Computed values

H at an interstitial site in amorphous In-Ti oxide (In:Ti = 5:1 at. ratio), 155-atom model no. 1, E_F = E_CBM, chemical potential from ½H2 by HISS (remark: a learned potential made the glass; not checked against measurements) => formation energy at the most stable site (charge +1) -1.20 eV, formation energy at the most stable site (charge -1, counting only the hydride at -1) 0.08 eV